Within r2SCAN meta-GGA, a Mn_i center in orthorhombic perovskite PbZrO3 (Pbam) is found to have a closest manganese–oxygen distance, charge state +4 of 1.86 angstrom, a closest manganese–oxygen distance, charge state +3 of 1.88 angstrom, a closest manganese–oxygen distance, charge state +2 of 1.89 angstrom, a closest manganese–oxygen distance, charge state +1 of 1.97 angstrom, a closest manganese–oxygen distance, charge state 0 of 2.00 angstrom and a closest manganese–oxygen distance, charge state -1 of 2.09 angstrom.

A Mn_Ta center in ferroelectric LiTaO3 (R3c) was studied in HSE06 hybrid DFT, where its closest manganese–oxygen distance, charge state +2 equals 1.85 angstrom, its off-center displacement of Mn (charge state +2) equals 0.23 angstrom, its closest manganese–oxygen distance, charge state +1 equals 1.84 angstrom, its off-center displacement of Mn (charge state +1) equals 0.20 angstrom, its closest manganese–oxygen distance, charge state 0 equals 1.84 angstrom and its off-center displacement of Mn (charge state 0) equals 0.13 angstrom.

A Mn_Hf center in ordered Hf0.5Zr0.5O2 (Cmmm) was studied in DD-RSH-CAM (remark: this charge state isn't settled), where its closest manganese–oxygen distance, charge state +1 equals 1.85 angstrom, its off-center displacement of Mn (charge state +1) equals 0.13 angstrom, its closest manganese–oxygen distance, charge state 0 equals 1.96 angstrom, its off-center displacement of Mn (charge state 0) equals 0.00 angstrom, its closest manganese–oxygen distance, charge state -1 equals 2.00 angstrom and its off-center displacement of Mn (charge state -1) equals 0.00 angstrom.

Within r2SCAN meta-GGA, a Mn_i center in zircon-type HfSiO4 is found to have a closest manganese–oxygen distance, charge state +4 of 1.86 angstrom, a closest manganese–oxygen distance, charge state +3 of 1.84 angstrom, a closest manganese–oxygen distance, charge state +2 of 1.96 angstrom, a closest manganese–oxygen distance, charge state +1 of 2.00 angstrom, a closest manganese–oxygen distance, charge state 0 of 2.01 angstrom and a closest manganese–oxygen distance, charge state -1 of 1.97 angstrom.

Within HSE06 hybrid DFT, a Mn_Mg center in ordered Mg0.5Zn0.5O (Pmc21) (an ordered alloy) is found to have a closest manganese–oxygen distance, charge state +2 of 1.76 angstrom, an off-center displacement of Mn (charge state +2) of 0.05 angstrom, a closest manganese–oxygen distance, charge state +1 of 1.87 angstrom, an off-center displacement of Mn (charge state +1) of 0.07 angstrom, a closest manganese–oxygen distance, charge state 0 of 2.03 angstrom and an off-center displacement of Mn (charge state 0) of 0.01 angstrom.